{"formula": "GaRuSbO6", "sg": "P42nm", "case": "(100) surface, ending in 3 O over GaRuSb, from the bulk band edges", "xc": "HSE", "VBM depth below vacuum [eV]": 8.15}
{"formula": "Zn3Mo2O9", "sg": "P21/m", "case": "Al on Zn's site, site 2a at 0 0 0", "xc": "r2SCAN with HSE06 band edges", "remark": "further charges may be stable", "unpaired-electron count n_unp at a net charge of +1": 0.00, "unpaired-electron count n_unp at a net charge of 0": 1}